* Bi3SbTe6 in Pm: PBE+D3(BJ) mixing enthalpy with respect to R-3m Bi2Te3 and R-3m Sb2Te3 1.415 meV/atom